r2SCAN+U+rVV10 run on Tl2NiFeCl6 in P4/mmm finished: density = 5.32 g/cm³
DFT-r2SCAN run on Nb2Rh6B in R-3m finished: density = 10.86 g/cm³, cohesive energy = 6.27 eV/atom, states at Fermi level = 0.502 per eV per atom
r2SCAN+rVV10 run on Be2As2O7 in Cm finished: bulk modulus = 107 GPa
DFT-r2SCAN run on LiNbVF6 in P42nm finished: largest atomic moment = 1.92 μB, magnetisation = 0.00 T, lead of parallel spins over the best other order = -53 meV per magnetic atom